First-principles data

compound; space group; system; functional; remark; result
LaPt2B2C; I4/mmm; -; r²SCAN+SOC; -; density of states within about 0.4 eV of the Fermi energy 0.331 states/eV per atom
rhombohedral TaW2Mo2; No. 166; (0001) slab, 13.7 Å thick film; vdW-DF-cx; -; density of states within about 0.2 eV of the Fermi energy 0.766 states/eV per atom
CoNi3Cu2; -; (0001) film, thickness ≈ 12 Å, Pt substituted for the outermost Ni; DFT-r2SCAN; doubtful; spin polarisation of the electronic states near the Fermi level -56.14 %
YCo2BGe; -; (100) film, film thickness ~7 Å, plane indexed on the ordered lattice, Ni replacing the outermost Co atoms; HSE12; -; work function φ 3.54 eV
orthorhombic Ge3Si2C3; No. 42; neutral Ge_C (site 2 of 2), supercell size: 40 atoms, reference: pure elements; MS2; doubtful: it includes the strain energy of another functional's geometry; formation energy 0.36 eV
cubic Nb3Ni; No. 223; Co_Ni, site fraction 1/8; r²SCAN+rVV10; -; density of states within about 0.4 eV of the Fermi energy 1.059 states/eV per atom
In2Sb2TeS5; Cm; -; DFT (LDA); -; computed energy band gap 0.40 eV
Sc3FeGa3Sn2; P-62m; (10-10) surface, 18.0 Å film; DFT-PBEsol; -; density of states within about 0.2 eV of the Fermi energy 0.522 states/eV per atom
orthorhombic MgCdSSe; No. 26; (010) slab, 14.4 Å thick film; DFT-HSE06; -; IP 6.70 eV
trigonal Te (tellurium); No. 152; (0001) slab, 6.0 Å thick film; PBEsol+D3(BJ); doubtful: it includes the strain energy of another functional's geometry; surface energy 0.47 J/m²
OsO2Cl2; -; neutral Cl-on-Os antisite in a sheet, 20-atom cell; HSE12s+SOC; -; work function φ 7.80 eV
UAsTe; P4/nmm; (100) surface, 4.1 Å film; SCAN+rVV10; -; total magnetic moment per atom 0.33 μB/atom
hexagonal Co7B3; No. 186; -; DFT-HSE06; doubtful: the cells may be in different spin or electronic states, so their differences needn't come from the stated change; "density of states within about 0.4 eV of the Fermi energy 0.175 states/eV per atom; spin polarisation of the electronic states near the Fermi level 5.27 %; maximum local spin moment 1.832 μ_B"
hexagonal SrNi3Si2; No. 194; neutral Ni_Si, periodic cell with 36 atoms; DFT-r2SCAN; -; density of states within about 0.4 eV of the Fermi energy 0.497 states/eV per atom
monoclinic Zr6FeZn; No. 12; neutral Va_Zr (12-fold site), periodic cell with 32 atoms; DFT-r2SCAN; -; "mean outward displacement of first-shell atoms from the defect site 0.005 Å; largest displacement of a host atom 0.090 Å"
body-centered cubic tantalum; -; (001) slab, 8.2 Å thick film; DFT-r2SCAN; -; density of states within about 0.2 eV of the Fermi energy 0.757 states/eV per atom